| compound | space group | functional | remark | formation energy referenced to the I4̄m2 phases of BaMnRhP₂ and BaMnRhAs₂ [meV atom⁻¹] |
|---|---|---|---|---|
| Ba2Mn2Rh2As3P | C2 | DFT (r2SCAN) | doubtful: it includes the strain energy of another functional's geometry | 118.4 |